First-principles data

crystal & space group & system & method & remark & result \\
\hline
Sc2IrCu & Fm-3m & - & WC & - & density of states within about 0.2 eV of the Fermi level 0.603 states/eV per atom; mean Fermi velocity 4.802 10⁵ m/s \\
La2Rh3Ag & R-3m & - & r2SCAN meta-GGA & - & density of states within about 0.2 eV of the Fermi level 0.585 states/eV per atom; shear modulus (Hill average) 30.19 GPa; Young's modulus (Hill average) 83.84 GPa; elastic constant C11 177.3 GPa; elastic constant C12 91.97 GPa; elastic constant C13 101.5 GPa \\
NbMoSe4 & Pm & - & r2SCAN meta-GGA & - & density of states within about 0.2 eV of the Fermi level 0.522 states/eV per atom \\
LuRu2GaC & Cmcm, no. 63 & - & rVV10 & - & density of states within about 0.2 eV of the Fermi level 0.472 states/eV per atom \\
La2Au6In & Fm-3m & - & vdW-DF3-opt2 & doubtful & density of states within about 0.2 eV of the Fermi level 0.540 states/eV per atom \\
VTaMnGe & F-43m, no. 216 & - & GGA-PBEsol & - & density of states within about 0.2 eV of the Fermi level 1.244 states/eV per atom; mean Fermi velocity 2.471 10⁵ m/s \\
zirconium monophosphide & P6_3/mmc, no. 194 & - & PBEsol+SOC & - & density of states within about 0.2 eV of the Fermi level 0.561 states/eV per atom \\
Ca2Au4GaGe3 & P-4m2, no. 115 & ε_[001] = +0.5%, uniaxial & GGA-PBEsol & - & density of states within about 0.2 eV of the Fermi level 0.401 states/eV per atom; energy relative to the unstrained cell 0.129 meV/atom; uniaxial stress, positive in tension 0.433 GPa \\
BaZn2Si & R3m & - & HISS & - & density of states within about 0.2 eV of the Fermi level 0.307 states/eV per atom; mean Fermi velocity 4.530 10⁵ m/s \\
FePd6Ru & P4/mmm, no. 123 & - & GGA-PBEsol & doubtful & density of states within about 0.2 eV of the Fermi level 1.121 states/eV per atom; spin polarisation near the Fermi level -21.80 %; largest spin moment on one atom 3.332 μB \\
Mg2Hf2Mn & I4/mmm, no. 139 & - & r2SCAN meta-GGA & doubtful & density of states within about 0.2 eV of the Fermi level 0.585 states/eV per atom \\
Y3TiN & Pm-3m, no. 221 & - & DFT-LDA & doubtful & density of states within about 0.2 eV of the Fermi level 1.375 states/eV per atom; largest spin moment on one atom 1.075 μB \\
Zr6MnNi & I4/mmm, no. 139 & - & r2SCAN meta-GGA & - & density of states within about 0.2 eV of the Fermi level 1.154 states/eV per atom \\
YGe2 & P6/mmm, no. 191 & lattice fixed to that of YSi2 & HSE06 hybrid DFT & - & density of states within about 0.2 eV of the Fermi level 0.462 states/eV per atom; mean Fermi velocity 8.602 10⁵ m/s \\
iridium monoboride & Cmcm, no. 63 & biaxial ε∥ = +3%, (010) plane & MS2 & - & density of states within about 0.2 eV of the Fermi level 0.103 states/eV per atom \\
Nb5CuAl4 & P4/mmm, no. 123 & biaxial ε∥ = -0.8%, (110) plane & r2SCAN meta-GGA & - & density of states within about 0.2 eV of the Fermi level 0.577 states/eV per atom; energy relative to the unstrained cell 0.551 meV/atom; mean in-plane stress, positive in tension -0.736 GPa \\
Rb3CrTe4 & I-43m, no. 217 & biaxial ε∥ = -0.5%, (001) plane & WC & - & density of states within about 0.2 eV of the Fermi level 0.569 states/eV per atom; spin polarisation near the Fermi level 98.39 %; largest spin moment on one atom 1.888 μB \\
AgCd & Pm-3m & +2.25% biaxial strain in the (001) plane & GGA-PBEsol & - & density of states within about 0.2 eV of the Fermi level 0.252 states/eV per atom; mean Fermi velocity 15.24 10⁵ m/s; mean in-plane stress, positive in tension -0.241 GPa \\
MgScIr4 & F-43m & -0.5% uniaxial strain along [111] & OFR2 & - & density of states within about 0.2 eV of the Fermi level 0.871 states/eV per atom \\
Nb3Au2 & I4/mmm & +3% uniaxial strain along [001], other dimensions held & GGA-PBEsol & - & density of states within about 0.2 eV of the Fermi level 0.708 states/eV per atom; energy relative to the unstrained cell 12.89 meV/atom; uniaxial stress, positive in tension 7.649 GPa \\
UCo4Sn & F-43m, no. 216 & - & GGA-PBEsol & doubtful & density of states within about 0.2 eV of the Fermi level 1.247 states/eV per atom \\
rutile MoO2 & P42/mnm & - & DFT-LDA & doubtful: the cells may differ in a second way, such as a distortion that only some of them made, so their differences needn't come from the stated change & density of states within about 0.2 eV of the Fermi level 0.930 states/eV per atom; spin polarisation near the Fermi level 31.57 %; largest spin moment on one atom 1.181 μB \\
Rb2WClI2Br3 & Fmm2, no. 42 & ε_[100] = +1%, uniaxial & vdW-DF3-opt1 & - & density of states within about 0.2 eV of the Fermi level 1.207 states/eV per atom \\
Sc2TiN3 & P-3m1, no. 164 & lattice fixed to that of Sc2HfN3 & HSE06 hybrid DFT & - & density of states within about 0.2 eV of the Fermi level 0.185 states/eV per atom \\
NbO & P-6m2 & - & r2SCAN meta-GGA & - & density of states within about 0.2 eV of the Fermi level 0.479 states/eV per atom; mean Fermi velocity 6.512 10⁵ m/s \\
Nb3CoNi2Si3 & P3m1, no. 156 & lattice fixed to that of V3CoNi2Si3 & GGA-PBEsol & - & density of states within about 0.2 eV of the Fermi level 0.460 states/eV per atom \\
1T-hafnium(IV) telluride & - & - & r²SCAN+rVV10 & - & density of states within about 0.2 eV of the Fermi level 0.158 states/eV per atom; mean Fermi velocity 3.653 10⁵ m/s \\
Zn7Cu & Fmmm, no. 69 & ε_biax = -4.5% in the (010) plane, all other strains zero & GGA-PBEsol & doubtful: the k-mesh, or the interpolation on it, may be too coarse & density of states within about 0.2 eV of the Fermi level 0.273 states/eV per atom \\
cupric sulfide & R3m, no. 160 & - & rMGGAC & - & density of states within about 0.2 eV of the Fermi level 0.826 states/eV per atom \\
CuNiSn & P-62m, no. 189 & lattice fixed to that of PdNiSn & r2SCAN meta-GGA & - & density of states within about 0.2 eV of the Fermi level 0.536 states/eV per atom \\
tantalum(IV) sulfide & R-3m, no. 166 & - & HSE06+D3(BJ) & - & density of states within about 0.2 eV of the Fermi level 0.384 states/eV per atom; mean Fermi velocity 6.775 10⁵ m/s \\
Zn2Ge & Fm-3m & - & GGA-PBEsol & - & density of states within about 0.2 eV of the Fermi level 0.209 states/eV per atom; mean Fermi velocity 10.32 10⁵ m/s \\